Within transition-state theory on r2SCAN+rVV10, the reaction [C2H3O2]* + Ru(acac)2(CO)2 → [C2H3O2]Ru(acac)2(CO)* + CO (Ru(acac)2(CO)2 = bis(acetylacetonato)dicarbonylruthenium) at a full inhibitor layer of acetic acid (bound by AcOH + OH* → C2H3O2* + H2O; 3.4 per nm²) on a-SiO₂ (4.1 OH/nm²) (1.45 nm² slab cell, gas phase at 10 Pa) (remark: not checked against measurements; an unconfirmed saddle; crowded by its periodic images; one patch of a glass that a learned potential made; the separated products may be too high; the slab has a lower form; with estimated vibrations) is found to have a log10 of the net rate per site in s⁻¹, ignoring competing reactions (150 °C) of -20.3, a log10 of the net rate per site in s⁻¹, ignoring competing reactions (250 °C) of -17.2 and a log10 of the net rate per site in s⁻¹, ignoring competing reactions (350 °C) of -15.1. rock-salt tantalum carbide in Fm-3m, cubic (r2SCAN-relaxed structure) was studied in LAK + Boltzmann transport with a constant relaxation time (remark: the same calculation in r2SCAN missed its lab check on Hall coefficients for a constant mean free path), where its ordinary weak-field Hall coefficient at 295 K (negative if electron-like) equals -1.06 ×10⁻¹⁰ m³/C. Within r2SCAN + Boltzmann transport with a constant relaxation time, La4Rh3 in I-43d (r2SCAN structure) (remark: this method missed its lab check on Hall coefficients for a constant mean free path) is found to have an ordinary weak-field Hall coefficient at 295 K (negative if electron-like) of -1.19 ×10⁻¹⁰ m³/C. the gas-phase reaction Zr(CH3O)(MeCp)2(CH3) → Zr(cyclo[C(CH2)CHCHCHCH])(MeCp)(CH3) + CH3OH was studied in r2SCAN-D4//PBE0-D3(BJ) (remark: the same calculation in ωB97M-V missed its lab check on main-group barriers; the saddle lies below the separated products), where its activation enthalpy at 298 K (one step) equals 174.5 kJ/mol. Within B3LYP-D4/C-PCM with 12 explicit outer waters, [Sn(H₂O)₆]⁴⁺ in aqueous solution (octahedral coordination, spin singlet) is found to have a mean bond length from Sn to water of 2.085 Å, a mean number of hydrogen bonds donated to the outer waters of 12 and a mean number of hydrogen bonds accepted from the outer waters of 0.0. Within optB88-vdW//rev-vdW-DF2, AlCl adsorbed on the Cu(111) surface (remark: the same calculation in rev-vdW-DF2 missed its lab check on binding energies) is found to have a harmonic free energy of adsorption at 10 Pa (200 °C) of -0.94 eV, a harmonic free energy of adsorption at 10 Pa (300 °C) of -0.71 eV and a harmonic free energy of adsorption at 10 Pa (400 °C) of -0.49 eV. Within r2SCAN+rVV10//rev-vdW-DF2, RuO₃ on O-precovered Ru(0001) (9.8 O/nm²) (1.02 nm² of surface per periodic cell) (remark: the same calculation in rev-vdW-DF2 missed its lab check on clean surfaces) is found to have an adsorption energy (negative if bound) of -3.96 eV and a change in adsorption energy from the clean surface (positive if weaker) of 1.64 eV. complex of one oxygen vacancy and 2 fluorine atoms near the a-Al₂O₃/a-InGaZn₄O₇ interface (1.9 Å into the a-Al₂O₃ from interface 1) was studied in HSE06 hybrid DFT (remark: one site in one model; not checked against measurements), where its binding energy (positive if bound) relative to 2 free F atoms (charge 0 before and after) equals 12.05 eV. An O atom (in C2F3O2; bonded to C; accepting 2 H bonds from O) of reacted CF3COOH (split into C2F3O2 (on Al) and H (on O)) on a-Al₂O₃ (7.2 OH/nm²) (adsorbate coverage of 0.90 per nm²) was studied in r2SCAN+rVV10 (remark: one small patch, and a learned potential made the glass; the surface is metastable, as it has a lower form; other products may be lower), where its bond length O-C equals 1.24 Å, its shortest hydrogen-bond length from H to its acceptor (accepted from O) equals 1.62 Å and its height above the adsorbate-free surface's top heavy atom equals 0.9 Å. Within DD-PBE0, interstitial molecular H₂ in amorphous In-Ga-Zn-O with In:Ga:Zn of 10:1:1 (mean of sites neighboring voids, εF at the CBM, chemical potential set by H₂ gas) (remark: a learned potential made the glass; not checked against measurements) is found to have a formation energy (charge 0, where H2 stays whole) of 0.27 eV. MeNH2 adsorbed on bare Mo(110) (associative (non-dissociative) adsorption at 0.89 nm⁻²) was studied in vdW-DF2 (remark: the same calculation in r2SCAN+rVV10 missed its lab check), where its adsorption energy (negative if bound) equals -1.01 eV. A phosphorus dopant on an oxygen site (P(O)) in bixbyite indium oxide in Ia-3, cubic (net spin moment: 1 μB for charge +2, 0 μB for charge +1) was studied in HISS (remark: it has rearranged away from the named sites; one charge is never the lowest (negative U)), where its mass-weighted displacement ΔQ between the charge states (+2/+1) equals 2.72 amu^½ Å and its largest displacement of an atom between the charge states (+2/+1) equals 0.14 Å. low-density amorphous InGaZnO₄ (5.53 g/cm³) with one O atom replaced by Cl (averaged over sites, Fermi level at EC, chemical potentials from ½Cl₂ and ½O₂) was studied in HSE06 hybrid DFT (remark: a learned potential made the glass; not checked against measurements; some of its traps are shallow in r2SCAN, and may ionise in a larger cell), where its formation energy (charge -1) equals 2.29 eV. the oxidation of the SiGe model compound GeH(SiH₃)F–H at the Ge–H bond with HO₂⁻ in aqueous solution (3 more waters included explicitly, 1 mol dm⁻³ etchant, oxidation proceeds stepwise) was studied in ωB97M-V/C-PCM//B3LYP-D4 (remark: this method missed its lab check; probably too high, as this functional overestimates saddles with a long O-O bond), where its Gibbs energy of the second transition state relative to the separated reactants (H-O forms, Ge-H breaks, O-O breaks and H transfer, 25 °C) equals 97.6 kJ/mol. Within CCSD(T)//ωB97X-D3(BJ), the B(NH₂)₂ + Cl⁻ channel of DEA to gaseous BCl(NH₂)₂ (remark: not checked against measurements) is found to have a thermochemical threshold energy at 0 K of 1.76 eV. A full inhibitor layer of acetic acid (bound by AcOH + OH* → C2H3O2* + H2O) on hydroxylated m-ZrO₂(-111) with 4.5 bridging OH/nm² (4.5 molecules per nm² in a 1.33 nm² surface cell) was studied in r2SCAN+rVV10, where its mean length of the O-Zr bonds to the surface equals 2.29 Å, its mean length of the C-Zr bonds to the surface equals 2.72 Å, its mean Bader charge of a molecule's largest adsorbed fragment equals -0.75 e and its change in the cell's dipole moment from the uninhibited surface (positive if its positive end points outward) equals 0.62 e Å. Within DFT (PBEsol), the band of the wag of NH2 bonded to Hf and Si (one mode per cell) at the reacting site after the step N-H* + Hf(NMe2)4 → N-Hf(NMe2)3* + HNMe2 on β-Si₃N₄(0001) surface terminated with 6.0 NH₂ and 6.0 NH per nm² (cell covering 1.5 square nanometres) (remark: such values missed their lab check in r2SCAN+rVV10; the product may have lower forms) is found to have a harmonic wavenumber of 801 cm-1. Within ωB97M-V//ωB97X-D3(BJ), the gas-phase dissociation Ru(CO)4(NCMe)⁺ → Ru(CO)3(NCMe) + CO⁺ (NCMe: acetonitrile) (remark: not checked against measurements) is found to have a dissociation energy at 0 K of 8.90 eV. Within HSE06+rVV10 on r2SCAN+rVV10 geometries, isolated Ta atom on a suspended pristine 1T-PtSe₂ monolayer (adsorbed state, 48-atom supercell of the sheet) (remark: the spin state depends on the k-mesh) is found to have a highest filled level relative to the vacuum (on the atom's side) of -5.12 eV and a lowest empty level relative to the vacuum (on the atom's side) of -4.49 eV. Within HSE06 (partly with r2SCAN force constants) + T-matrix and Boltzmann transport, a sulfur dopant on an oxygen site (S(O)) in monoclinic hafnium oxide (threefold O site, neutral, S relaxed off the site, 1e20 defects/cm³, 300 K, relaxation-time approximation) (remark: the same calculation in r2SCAN missed its lab check; the host's anharmonic force constants fit less well than usual) is found to have a phonon frequency (below which 50% of the heat is carried) of 2.1 THz and a phonon mean free path (below which 50% of the heat is carried) of 41 nm. sodium interstitial in amorphous ZrO₂ (charge state q = +1, electron chemical potential at midgap, average over the cells' most stable sites) was studied in HSE06 on r2SCAN geometries (remark: not checked against measurements; a learned potential made the glass), where its solution energy (against a free Na atom) equals -3.35 eV. Within rev-vdW-DF2, Au_6 on clean Ge(100)-p(2×2) with buckled dimers (best structure from the search, no reaction with the substrate) (remark: the same calculation in r2SCAN+rVV10 missed its lab check; may include a change of the surface itself; rests on an intact structure that is metastable against reacting with the surface) is found to have a binding energy per atom against isolated adatoms (positive if bound) of 0.37 eV. An added Cu atom (bonded to 5 O at 1.94 to 2.09 Å; 2.3 Å into the amorphous InGaZnO4 from the interface) at Cu on Ga's site with added H (charge 0; spin moment 1 μB; 1.6 Å into the amorphous InGaZnO4 from the interface) in a stack of amorphous InGaZnO₄ with an amorphous Al₂O₃ overlayer was studied in HSE06 hybrid DFT (remark: one small model of the interface), where its intrinsic-atomic-orbital (IAO) charge of Cu (ground state) equals 1.30 e. SrHfO₃ perovskite (2 La_Sr + 1 Sr vacancy per 8 f.u.) (lowest in energy of the configurations tested, no applied stress, space group Pm) was studied in r2SCAN+rVV10 (remark: not checked against measurements), where its largest displacement of O from its ideal site equals 0.53 Å.